DFT results

HSE06 gives Co3Y2Ge (R-3m, No. 166) a density of states within about 0.4 eV of the Fermi level of 0.496 states/eV per atom.
r2SCAN gives Ca2Pt4Al3Si (P-4m2) a density of states within about 0.4 eV of the Fermi level of 0.448 states/eV per atom.
WC predicts that SnGa2Ag9 (P4/mmm, No. 123) (remark: doubtful) has a density of states within about 0.4 eV of the Fermi level of 0.348 states/eV per atom.
PBEsol gives a V_Mg[0] center in Rh3MnMg2 (P4/mmm, No. 123) (24-atom supercell) a density of states within about 0.4 eV of the Fermi level of 0.875 states/eV per atom, a spin polarisation near the Fermi level of -1.26 %, a net spin moment of the cell of 0.169 μB and a largest spin moment on one atom of 3.342 μB.
r2SCAN predicts that a Ru_Rh[0] center in Rh4Ru (C2/m, No. 12) (30-atom supercell) has a density of states within about 0.4 eV of the Fermi level of 1.161 states/eV per atom.
vdW-DF-C09 predicts that Pt3Li4Si (R32, No. 155) has a density of states within about 0.4 eV of the Fermi level of 0.255 states/eV per atom.
r²SCAN+SOC predicts that Cd substituting for In in Ag3In (C2/m) (1 in 8) has a density of states within about 0.4 eV of the Fermi level of 0.296 states/eV per atom.
r2SCAN predicts that a C_i[0] center in TaVC2 (P3, No. 143) (36-atom supercell) has a density of states within about 0.4 eV of the Fermi level of 0.420 states/eV per atom.
r²SCAN+SOC gives AlTaHf2C3 (R3m, No. 160) a density of states within about 0.4 eV of the Fermi level of 0.308 states/eV per atom.
WC gives W substituting for Sc (3-fold site) in Sc4GaN3 (P63/mmc) (3.12% W) a density of states within about 0.4 eV of the Fermi level of 0.232 states/eV per atom.
rMS-RPBEl predicts that Ru2SrBaO6 (P63/mmc, No. 194) has a density of states within about 0.4 eV of the Fermi level of 0.573 states/eV per atom.
PBEsol predicts that Mo2W2Cr9 (R3m) has a density of states within about 0.4 eV of the Fermi level of 1.149 states/eV per atom and an energy of mixing from W4Cr9 and Mo4Cr9 in the R-3m structure of -0.073 meV/atom.
rev-vdW-DF2 predicts that a Sb_Te center in TiHfSe3Te (P3m1, No. 156) (site fraction 1/4) has a density of states within about 0.4 eV of the Fermi level of 0.423 states/eV per atom.
r²SCAN+SOC predicts that AlPt3Y2Si4 (P-4m2, No. 115) (remark: doubtful) has a density of states within about 0.4 eV of the Fermi level of 0.258 states/eV per atom.
HSE06 predicts that Pd substituting for Pt (site 3 of 4) in Sc2Pt9Bi (P4/mmm) (1 in 18) has a density of states within about 0.4 eV of the Fermi level of 0.388 states/eV per atom.
r2SCAN predicts that Li substituting for Zn (site 2 of 2) in CaZn (P63/mmc) (1 in 16) has a density of states within about 0.4 eV of the Fermi level of 0.719 states/eV per atom.
LDA predicts that a neutral O interstitial in Y6PtIn2 (P-62m) (27-atom cell) has a density of states within about 0.4 eV of the Fermi level of 1.210 states/eV per atom.
r²SCAN+rVV10 gives a Cu_Ni center (site 3 of 3) in Ni3PdPt4Ge8 (Cm, No. 8) (site fraction 1/6) a density of states within about 0.4 eV of the Fermi level of 0.296 states/eV per atom.
PBEsol gives Bi substituting for Sc in Sc2AsSe (P63/mmc) (25% Bi) a density of states within about 0.4 eV of the Fermi level of 0.509 states/eV per atom.
r2SCAN gives a Sc_Nb center in Mo7Nb (R-3m, No. 166) (site fraction 1/4) a density of states within about 0.4 eV of the Fermi level of 0.499 states/eV per atom.
GAM predicts that RhAgCo6Ir4 (Fmm2, No. 42) has a density of states within about 0.4 eV of the Fermi level of 1.235 states/eV per atom, a spin polarisation near the Fermi level of -40.81 % and a largest spin moment on one atom of 1.955 μB.
PBEsol gives an In_Zn center in ZnNi3Y2Ge4 (P-4m2, No. 115) (site fraction 1/4) a density of states within about 0.4 eV of the Fermi level of 0.395 states/eV per atom.
LDA gives Hf substituting for Ti in Ti2GaN (P63/mmc) (1 in 16) a density of states within about 0.4 eV of the Fermi level of 0.441 states/eV per atom.
r2SCAN gives a Mg_Pd[0] center in Pd2LaMg10 (P-1, No. 2) (26-atom supercell) a density of states within about 0.4 eV of the Fermi level of 0.485 states/eV per atom.